Calculated properties

Crystal; Space group; System; Method; Remark; Result
cubic Cd3In; Pm-3m; -; TASK; "not checked against measurements; the lattice has imaginary phonons at 295 K in one or more functionals"; "spin-summed Fermi surface area 35.6 Å⁻²; mean Fermi velocity vF 17.0 ×10⁵ m/s; density of states at the Fermi level 0.304 states/(eV atom)"
bare Ru(0001) slab; -; "surface Ru atom (bonded to 9 Ru, and to F of the adsorbate; level with the adsorbate-free surface's top heavy atom; one of 7 alike) beside the adsorbed product of the step WF6 → WF5* + F*, at a coverage of 0.99/nm²"; r2SCAN on r2SCAN+rVV10 geometries; the product may have lower forms; "ground-state Bader charge of Ru 0.15 e; Q_Bader of Ru (final state, incl. core-hole charge) -0.14 e; range of initial-state Ru 3d5/2 core-level shifts among like atoms (max − min) 0.07 eV"
reaction SiOC(CH3)(CHC(CH3)(O))* → acac* + Si* on Ni/Si-terminated NiSi(111); -; acac: acetylacetonate; r2SCAN+rVV10//rev-vdW-DF2; "the same calculation in rev-vdW-DF2 missed its lab check; the surface itself rearranges; the barrier may be too low, as DFT didn't follow the whole path"; forward barrier Ea,fwd, referenced to the adsorbed reactant 0.42 eV
a free-standing (001) film of 6 cation layers cut from monoclinic (P21/c) HfO2; -; 2×1 cell, bare, doped with 1 La for Hf and 1 interstitial H per 53 Å² cell, dopants in the outermost cation layer; LDA on r2SCAN+rVV10 geometries; not checked against measurements; "dopant formation energy with H2O and hexagonal La2O3 as sources and monoclinic HfO2 as sink -2.723 eV per La; doping-induced change in the vacuum level difference (dopant-side surface minus opposite surface) -1.07 eV"